Simulation summary

Compound; Symmetry; Case; Functional; Result
SrMnI4; I41/a; -; r2SCAN+U+rVV10; "density 4.62 g/cm³; energy above competing phases 46 meV/atom"
Na3Co4S8; P-3m1; no spin; r2SCAN; "density 3.66 g/cm³; cohesive energy 3.79 eV/atom; states at Fermi level 0.77 per eV per atom"
ordered Ba0.25Ca0.75O; Pm-3m, cubic; -; r2SCAN; "density 4.15 g/cm³; cohesive energy 5.37 eV/atom"
Ba2Ti2Fe2As4O; I4/mmm; -; r2SCAN; "density 5.83 g/cm³; cohesive energy 4.67 eV/atom; states at Fermi level 0.38 per eV per atom"